1. BaRh2Se4 [Pmmn], (010) surface: r2SCAN+rVV10 (remark: may be polar) surface energy 1.13 J/m²
2. trigonal La4Ir9B2 (10-10) surface [P-3m1]: r2SCAN+rVV10 surface energy 2.24 J/m²
3. chopinite trimagnesium phosphate (20-1) surface: r2SCAN surface energy 0.75 J/m²
4. hexagonal GdCr7N16 (10-10) surface [P-6m2]: r2SCAN surface energy 0.71 J/m²
5. ZrGe2 [Cmcm], (001) surface: r2SCAN surface energy 1.21 J/m²
6. rhombohedral ZrRe2 (11-29) surface [R-3m]: r2SCAN surface energy 3.02 J/m²
7. monoclinic Li5TaO5 (110) surface [C2/m]: r2SCAN surface energy 0.81 J/m²
8. cubic FeOsIrGe (110) surface [F-43m]: r2SCAN surface energy 1.67 J/m²
9. hexagonal LiCo3B2 (11-20) surface [P6/mmm]: r2SCAN surface energy 2.24 J/m²
10. Sc8C2N3 [C2/m], (111) surface: r2SCAN surface energy 1.50 J/m²
11. Al(NH3)PO4 [P3], (01-11) surface: r2SCAN+D4 (remark: may be polar) surface energy 1.09 J/m²
12. orthorhombic Rh3In5GaTe (101) surface [Fmm2]: r2SCAN surface energy 0.92 J/m²
13. tetragonal SrPbIn2Ge8N14 (112) surface [P-4]: r2SCAN surface energy 1.25 J/m²
14. rhombohedral ScIn(BO3)2 (10-17) surface [R-3]: r2SCAN surface energy 1.19 J/m²
15. rhombohedral La3AsS3 (11-23) surface [R3c]: r2SCAN surface energy 0.87 J/m²
16. orthorhombic CaGeI4 (110) surface [Cmmm]: r2SCAN (remark: perhaps lowered by a distortion) surface energy 0.13 J/m²
17. Hf2PdN [P4/nmm], (001) surface: r2SCAN surface energy 1.89 J/m²
18. monoclinic NiPtGeSi (001) surface [P21/m], spin polarization neglected: r2SCAN surface energy 1.26 J/m²
19. Zr3Pd4P3 [Pnma], (301) surface: r2SCAN surface energy 1.74 J/m²
20. orthorhombic CaY2Ir2GeSi2 (001) surface [Cmcm]: r2SCAN surface energy 1.11 J/m²
21. orthorhombic TiMnCo (101) surface [Imma]: r2SCAN surface energy 2.41 J/m²
22. monoclinic MgMo3B8 (31-2) surface [C2/m]: r2SCAN surface energy 1.76 J/m²
23. orthorhombic WReCo2P2 (101) surface [Pmn21]: r2SCAN surface energy 2.12 J/m²
24. tetragonal AgZn2GaSe4 (101) surface [I-42m]: r2SCAN surface energy 0.45 J/m²